{"formula": "monoclinic HfO2", "case": "vacancy–Nb complex (Va_O–Nb_Hf), O sublattice position coordinated by 3 Hf atoms, mean separation 2.08 Å, total spin magnetization 1 μB (charge state -2), 2 μB (charge state -3), metastable state of the -2 defect", "xc": "HSE06", "remark": "a lower electronic state was found; the spin is unsure; such values missed their lab check", "relaxation energy (charge -2, from the geometry of charge -3) [eV]": 0.76, "Huang Rhys factor (charge -2, from the geometry of charge -3)": 26, "effective phonon energy (charge -2, along the -2/-3 configuration coordinate) [meV]": 21, "relaxation energy (charge -3, from the geometry of charge -2) [eV]": 0.90, "Huang Rhys factor (charge -3, from the geometry of charge -2)": 29, "effective phonon energy (charge -3, along the -2/-3 configuration coordinate) [meV]": 24}